Computed values

compound & system & theory & Wiberg bond index (WBI) of the Pt–water bond \\
\hline
[Pt(H2O)4]2+ cation in aqueous media & square-planar configuration, multiplicity 1 & ωB97M-V/SMD//B3LYP-D4 with no outer waters & 0.38 \\